According to HSE06, the Ag_Hf defect in ordered Hf0.5Zr0.5O2 (space group Pc) (M_tot = 0 μ_B at q = -1, M_tot = 1 μ_B at q = -2) (remark: the host also self-traps holes; such values missed their lab check) has an emission linewidth at 0 K for hole capture by the -2 charge state of 0.51 eV.

At the HSE06 level, the O_C–V_C center in diamond (C) (M_tot = 2 μ_B at q = 0, M_tot = 3 μ_B at q = -1) (remark: the spin is unsure; such values missed their lab check) shows an emission linewidth at 0 K for hole capture by the -1 charge state of 0.37 eV.

According to DD-r2SCAN, the Si_Al–H_i center in α-Al2O3 (space group R-3c) (M_tot = 0 μ_B at q = 0, M_tot = 1 μ_B at q = -1) (remark: such values missed their lab check) has an emission linewidth at 0 K for hole capture by the -1 charge state of 0.88 eV.

At the DD-r2SCAN level, the In_Si–Ni_i center in diamond cubic Si (space group Fd-3m) (M_tot = 1 μ_B at q = 0, M_tot = 0 μ_B at q = -1, metastable state at q = -1) (remark: such values missed their lab check) shows a FWHM at 0 K of the luminescence from electron capture by a centre of charge 0 of 0.08 eV and an emission linewidth at 0 K for hole capture by the -1 charge state of 0.09 eV.

According to HSE06, the K_Ga defect in beta-Ga2O3 (space group C2/m) (Ga site, CN = 6 (O), d_avg = 2.00 Å, M = 1 μB (q = -1), 0 μB (q = -2)) (remark: one charge is never the lowest (negative U); such values missed their lab check) has a FWHM at 0 K of the luminescence from electron capture by a centre of charge -1 of 0.58 eV.

According to DD-r2SCAN, the Al_Si–V_N center in β-Si3N4 (space group P63/m) (N site, CN = 3 (Si), d_avg = 1.74 Å, M = 1 μB (q = -1), 0 μB (q = -2)) (remark: the pair isn't bound at some charges; such values missed their lab check) has a FWHM at 0 K of the luminescence from electron capture by a centre of charge -1 of 0.60 eV and an emission linewidth at 0 K for hole capture by the -2 charge state of 0.60 eV.

According to HISS, In on Ga's site next to interstitial H in wurtzite GaN (space group P63mc) (net spin 1 μB at charge 0 and 0 μB at charge -1, in a metastable form at charge 0) (remark: one charge is never the lowest (negative U); the pair isn't bound at some charges; such values missed their lab check) has an emission linewidth at 0 K for hole capture by the -1 charge state of 0.45 eV.

At the DD-r2SCAN level, the Fe_Y defect in cubic Y2O3 (space group Ia-3) (yttrium site having 6 oxygen neighbours, mean distance 2.28 Å, excess of spin-up over spin-down worth 4 μB at charge -1 and 3 μB at charge -2, charge -1 relaxed to a metastable form) (remark: a lower electronic state was found; the host also self-traps holes; such values missed their lab check) shows an emission linewidth at 0 K for hole capture by the -2 charge state of 0.53 eV.

At the r2SCAN level, the Mg_Si–C_i center in 4H-SiC (at the k site of the Si sublattice, magnetization 0 μB (charge state +2) and 1 μB (charge state +1), metastable geometry in charge state +1) (remark: the same atoms are lower as another defect; such values missed their lab check) shows a FWHM at 0 K of the luminescence from electron capture by a centre of charge +2 of 0.37 eV.

According to DD-r2SCAN, the Ca_Hf–V_O center in monoclinic HfO2 (oxygen site having 3 hafnium neighbours, mean distance 2.08 Å, excess of spin-up over spin-down worth 1 μB at charge -1 and 0 μB at charge -2, charge -2 relaxed to a metastable form) (remark: the host also self-traps holes; such values missed their lab check) has an emission linewidth at 0 K for hole capture by the -2 charge state of 0.49 eV.

According to HISS, C on O's site in monoclinic ZrO2 (space group P21/c) (on the O site with 4 Zr neighbours at a mean 2.21 Å, net spin 1 μB at charge +1 and 0 μB at charge 0, in a metastable form at charge +1) (remark: one charge is never the lowest (negative U); such values missed their lab check) has a FWHM at 0 K of the luminescence from electron capture by a centre of charge +1 of 0.55 eV.

At the HSE06 level, the Tc_In defect in ZB InP (M_tot = 1 μ_B at q = +1, M_tot = 0 μ_B at q = 0) (remark: such values missed their lab check) shows a FWHM at 0 K of the luminescence from electron capture by a centre of charge +1 of 0.12 eV and an emission linewidth at 0 K for hole capture by the 0 charge state of 0.12 eV.

At the r2SCAN level, the Re_Al defect in wurtzite AlN (M_tot = 1 μ_B at q = -1, M_tot = 0 μ_B at q = -2, metastable state at q = -1) (remark: a lower electronic state was found; such values missed their lab check) shows an emission linewidth at 0 K for hole capture by the -2 charge state of 0.46 eV.

According to DD-r2SCAN, the Sn_Ga–V_Ga center in zinc-blende GaAs (M_tot = 2 μ_B at q = 0, M_tot = 1 μ_B at q = -1) (remark: such values missed their lab check) has an emission linewidth at 0 K for hole capture by the -1 charge state of 0.08 eV.

At the r2SCAN level, the Co_Mg defect in B1 MgO (M_tot = 3 μ_B at q = 0, M_tot = 2 μ_B at q = -1) (remark: such values missed their lab check) shows an emission linewidth at 0 K for hole capture by the -1 charge state of 0.71 eV.

According to HSE06, the B_i defect in quartz (SiO2) (space group P3221) (M_tot = 1 μ_B at q = +2, M_tot = 0 μ_B at q = +1, metastable state at q = +2) (remark: one charge is never the lowest (negative U); such values missed their lab check) has a FWHM at 0 K of the luminescence from electron capture by a centre of charge +2 of 0.77 eV.